Simulation summary

Within rev-vdW-DF2, dissociation of adsorbed SiH2I2 into SiHI2* and H* on Si-terminated CoSi2(111) bearing 3.4 acetylacetonate per nm² (1.49 nm² cell, acac: acetylacetonate) (remark: this method missed its lab check on clean surfaces' barriers; the layer has a lower arrangement that the search missed; the surface itself rearranges; counts from the reactant's rearranged layer; the top may be too high, as its layer is in a higher form than the reactant's) is found to have an energy of the activated complex relative to the reactant in the gas phase of 0.94 eV.

the aqueous oxidation of the Si-H bond of SiH(SiH3)F-H (a cluster model of silicon) by H2O2 (3 further explicit waters, etchant at 1 mol/L, multistep oxidation) was studied in PBE0-D3(BJ)/SMD//B3LYP-D4 (remark: this method missed its lab check), where its relative Gibbs energy of the pre-reactive complex (25 °C, separated reactants as zero) equals 25.3 kJ/mol, its ΔG(separated reactants → intermediate adduct) at 25 °C equals 43.4 kJ/mol, its free energy of the second transition state (H–O bond forming, Si–H and O–O bonds breaking, hydrogen transfer) with respect to the isolated reactants at 25 °C equals 90.4 kJ/mol and its Gibbs energy ΔG of the post-reactive complex relative to the reactants at infinite separation (25 °C) equals -421.8 kJ/mol.

the gas-phase ion-pair formation e⁻ + BMe2(Me-amd) → BMe2⁺ + Me-amd⁻ + e⁻ (Me-amd: N,N'-dimethylacetamidinato) was studied in PBE0-D3(BJ)//ωB97X-D3(BJ) (remark: not checked against measurements), where its thermodynamic energy threshold E_thr at 0 K equals 9.53 eV.

An O atom (bonded to 3 In and 1 Zn; 3.92 Å from the defect) at interstitial H (charge -1; as H on metal; nearest metals Zn at 1.7 Å, In at 1.9 Å, Zn at 2.5 Å, Ga at 2.9 Å and In at 3.2 Å) in amorphous oxide with a metal composition of In:Ga:Zn = 5:1:3 was studied in LAK on r2SCAN geometries (remark: such values missed their lab check; a learned potential made the glass; usually not the lowest form at this charge), where its ¹⁷O quadrupole coupling constant (C_Q) equals 1.81 MHz.

Vacancy-assisted Be migration in gold dialuminide (Fm-3m) (on Al's site, paired with a vacancy of Al, rich limits set by the pure elements or spontaneous vacancies, ignoring other compounds) was studied in PBEsol on r2SCAN geometries (remark: the same calculation in r2SCAN missed its lab check; diffusion in real samples may be far faster), where its activation energy of diffusion with equilibrium vacancies, Au-rich equals 2.35 eV and its activation energy of diffusion with equilibrium vacancies, Al-rich equals 3.03 eV.

Within r2SCAN+rVV10, the reaction Si-H + H2 → Si-H + H2 of one molecule with one Si-H bond in SiN:H (Si-rich, amorphous, H content 13 at.%, model Si52N56H16) (at one 1.48 Å bond picked for a low product, with the attacked Si bonded to 2 H and 2 N, and the leaving H to 1 Si) (remark: this method missed its lab check on reaction energies; the glass is a bond-switching model; an exchange, so it measures only a rearrangement of the glass) is found to have a final-state energy relative to the free reactant molecule and pristine glass (by-product in the gas phase, negative if exoergic) of 0.00 eV.

An O atom (of a hydroxyl; neighbours In at 2.10 Å (which has 5 O), Zn at 2.14 Å (4 O), Zn at 2.23 Å (4 O); H at 0.975 Å; 0.97 Å from the defect) at interstitial H (charge +1; as a hydroxyl; nearest metals Zn at 2.3 Å, Zn at 2.6 Å, In at 2.7 Å, Ga at 2.7 Å and Zn at 2.7 Å) in amorphous InGaZnO4 (cooled at 270 K/ps) was studied in LAK on r2SCAN geometries (remark: such values missed their lab check; a learned potential made the glass), where its ¹⁷O quadrupole coupling constant (C_Q) equals -6.19 MHz and its quadrupole asymmetry parameter η equals 0.41.

P-for-Mo substitution in a freestanding 2H-phase MoS2 monolayer was studied in HSE06 (remark: such sites, shapes and spins missed their lab check), where its total magnetic moment (spin only) in charge state +1 equals 2 μB, its P–S bond length to the nearest neighbor (q = +1) equals 2.17 Å, its q_Bader(P), charge state +1 equals 0.92 e, its total magnetic moment (spin only) in charge state 0 equals 1 μB, its P–S bond length to the nearest neighbor (q = 0) equals 2.17 Å and its q_Bader(P), charge state 0 equals 0.95 e.

A suspended (100)-oriented film, 1.35 nm in thickness, of hafnium(III) nitride (Fm-3m) (6 atomic layers) was studied in RPBE on rescaled r2SCAN geometries (remark: not checked against measurements), where its E − E_bulk per atom at 0 K equals 0.135 eV atom⁻¹ and its excess energy per unit nominal surface area at 0 K equals 1.25 J/m².

Within HSE06 ΔSCF, a Si atom (bonded to 3 O at 1.66 to 1.71 Å and 1 Hf at 3.08 Å; 1.3 Å from the defect's centre; 0.7 Å into the amorphous SiO2 from the interface) at an O vacancy (charge 0; 0.6 Å into the amorphous SiO2 from the interface) in a stack of HfO2 (monoclinic, (001) orientation) on SiO2 (amorphous) (remark: atoms' shifts narrowly missed their lab check; one small model of the interface; the frozen core made Si's shifts 12% too large in test molecules) is found to have a defect-induced shift in the Si 2p binding energy of the same atom of -1.32 eV.

Within HSE06, Ca on Ga's site next to Mg on Ga's site in wurtzite GaN (P63mc) (charge 0, spin 1, about C1 symmetry, nucleus: Ga with 4 N at 1.92 to 1.95 Å, 1.93 Å from the atom with the most spin) (remark: the sign means little, as η is near 1) is found to have a CQ(⁶⁹Ga) of -10.9 MHz and a η of 0.99.

Within PBEsol at r2SCAN's lattice, P on Si's site next to P on Si's site in Si2N2O (Cmc21) (charge -2, C1 symmetry, local vibrational mode: the 2nd highest of 2, mostly of atoms other than the defect's P, in a phonon gap) (remark: its lab check passed, but had no case like this) is found to have a wave number within the harmonic approximation of 808 cm⁻¹.